HSE06 ΔSCF on r2SCAN+rVV10 geometries run on amorphous HfO2 with 6.7 OH per nm², surface Hf atom (bonded to 6 O, and to Cl of the adsorbate; 3.1 Å below the adsorbate-free surface's top heavy atom) beside the adsorbed product of the step O-H* + HfCl4 → O-HfCl3* + HCl, coverage 0.84 per nm² (remark: its lab check passed, but had no case like this; one small patch, and a learned potential made the glass; the product may have lower forms; less sure for a transition metal in a compound) finished: Hf 4f7/2 chemical shift referenced to the substrate's own Hf 4f7/2 line = 0.57 eV